Computed values

According to r2SCAN, TiZrGe₂Si₂ in F222 has an energy of formation of -0.45 eV/atom.
According to r2SCAN, VTi₂HfO₈ in Cm has a net moment of 0.08 μB/atom.
At the rev-vdW-DF2 level, ZnTe in F-43m shows an energy of formation of -0.42 eV/atom. Experiment gives it a formation enthalpy of -28.5 kcal/mol (298 K).
According to PBEsol, As substituting for Si (next to 1 Ni, 5 Pt and 2 Si) in NiPt3Si4 in Pm (12.5% As) has a density of states within about 0.4 eV of the Fermi level of 0.310 states/eV per atom.